First-principles data

reaction of Al(N(CH3)2)3* with TaBr5* to form Al(N(CH3)2)3Br* and TaBr4* on Al-terminated Al3Ta(110) by harmonic transition-state theory on r2SCAN+rVV10//rev-vdW-DF2 (remark: the same calculation in rev-vdW-DF2 missed its lab check on barriers) → log10 of the forward rate constant in s⁻¹ (200 °C, per site at unit coverages) -0.1, log10 of the forward rate constant in s⁻¹ (300 °C, per site at unit coverages) 2.3, log10 of the forward rate constant in s⁻¹ (400 °C, per site at unit coverages) 3.9, log10 of the backward rate constant in s⁻¹ (300 °C, per site at unit coverages) -1.6
low-density non-crystalline InGaZnO4 (mass density 5.24 g/cm³), Zn atom (neighbours O at 1.88, 1.89 and 1.91 Å; nearest metal Ga at 3.02 Å; 2.06 Å from the defect) at an O vacancy (charge +1; the missing O was bonded to 2 Ga and 1 Zn; nearest metals Ga at 1.8 Å, Zn at 2.1 Å, Ga at 2.5 Å, In at 3.4 Å and In at 3.7 Å) by r2SCAN (remark: a learned potential made the glass; this form is never the stable one in HSE06) → net s spin on the atom (in its PAW sphere) 0.001 electrons, net p spin on the atom (in its PAW sphere) 0.009 electrons, net d spin on the atom (in its PAW sphere) 0.015 electrons
the reaction NH2NH* → NH2N* + H* on N-terminated ε-TaN(10-11) by harmonic transition-state theory on r2SCAN+rVV10//rev-vdW-DF2 (remark: the same calculation in rev-vdW-DF2 missed its lab check on barriers) → log10 of the forward rate constant in s⁻¹ (200 °C) 5.0, log10 of the forward rate constant in s⁻¹ (300 °C) 6.4, log10 of the forward rate constant in s⁻¹ (400 °C) 7.4, log10 of the backward rate constant in s⁻¹ (300 °C, per site at unit coverages) -2.2
process HF + Si(OH)3(CH2Cl) → CH3Cl + SiF(OH)3 in the aqueous phase, pure water as a continuum only, non-dissociated solutes at 1 mol/L by PBE0-D3(BJ)/SMD//B3LYP-D4 (remark: checked against only a few measurements; the continuum hydrates HF too weakly) → Gibbs energy of reaction at 25 °C -140.0 kJ/mol
the reaction ScCl2* + H* → ScCl* + HCl* on Al/Sc-terminated Al3Sc(111) by harmonic transition-state theory on RPBE//rev-vdW-DF2 (remark: only an estimate, as no saddle converged) → log10 of the forward rate constant in s⁻¹ (200 °C, per site at unit coverages) -12.5, log10 of the forward rate constant in s⁻¹ (300 °C, per site at unit coverages) -7.7, log10 of the forward rate constant in s⁻¹ (400 °C, per site at unit coverages) -4.3, log10 of the backward rate constant in s⁻¹ (300 °C, per site at unit coverages) 12.7
wurtzite InN (P63mc), interstitial Ti by HSE06 + a hydrogenic model with r2SCAN's band mass (remark: an unsure finite-size correction; a lower state may be missing; less sure for a partly filled d or f shell; this method missed its lab check) → transition level above valence band (+4/+3) 0.59 eV, transition level below conduction band (+4/+3) 0.09 eV, transition level above valence band (+3/+2) 0.63 eV, transition level below conduction band (+3/+2) 0.05 eV, transition level above valence band (+2/+1) 0.66 eV, transition level below conduction band (+2/+1) 0.02 eV
gaseous (SiMeCl2)2, name: 1,1,2,2-tetrachloro-1,2-dimethyldisilane by ωB97M-V//ωB97X-D3(BJ) → Si 3p share of the extra electron's orbital in the relaxed anion 42 %, Cl 3p share of the extra electron's orbital in the relaxed anion 24 %, Si 3s share of the extra electron's orbital in the relaxed anion 22 %, share of the extra electron's orbital in the relaxed anion that lies outside the free atoms' occupied shells 8 %, root-mean-square radius of the extra electron's orbital in the relaxed anion 2.3 Å
the reaction Rh(C2H5)(PF3)2* + H* → Rh(PF3)2* + C2H6* on Al/Rh-terminated RhAl(110) by harmonic transition-state theory on optB88-vdW//rev-vdW-DF2 (remark: the same calculation in rev-vdW-DF2 missed its lab check on barriers) → log10 of the forward rate constant in s⁻¹ (200 °C, per site at unit coverages) 8.5, log10 of the forward rate constant in s⁻¹ (300 °C, per site at unit coverages) 9.3, log10 of the forward rate constant in s⁻¹ (400 °C, per site at unit coverages) 9.9, log10 of the backward rate constant in s⁻¹ (300 °C, per site at unit coverages) 1.6
gaseous MoCl4(NMe2)⁻, triplet, anion of: tetrachloro(dimethylamido)molybdenum by B2GP-PLYP-D3(BJ)//ωB97X-D3(BJ) (remark: the singlet is spin-contaminated, so the true gap is probably about twice this) → electronic energy of the singlet relative to the triplet 0.37 eV
gas-phase dissociative electron attachment e⁻ + CuCp(PF3) → Cu(PF3)⁻ + Cp by ωB97M-V//ωB97X-D3(BJ) (remark: not checked against measurements) → thermochemical threshold energy at 0 K 2.56 eV
the reaction Nb(CH3)3Cl2* → Nb(CH3)2Cl2* + CH3* on NbSi2(10-12) by non-spin-polarized r2SCAN+rVV10//rev-vdW-DF2 (remark: the same calculation in rev-vdW-DF2 missed its lab check; these minima needn't be the lowest) → forward barrier from the local minimum just before the transition state 0.105 eV, reverse barrier from the local minimum just after the transition state 1.173 eV
HfAl2O5 glass, one H2O molecule, single-cell bottleneck, center-to-nearest-atom distance 1.72 Å in the pristine glass, closest approach 1.45 Å between H and O by transition-state theory on r2SCAN+rVV10 (remark: not checked against measurements; a learned potential made the glass; bonds of the glass change; may hold only below about 10^-1 Pa; for the intact gas, which may also react with the glass; the gas reacts beyond the saddle; uncertain by an order of magnitude or more; a real film may be far more permeable) → log10 of the permeability in mol/(m s Pa) (that cell's, dilute gas, 25 °C) -50.4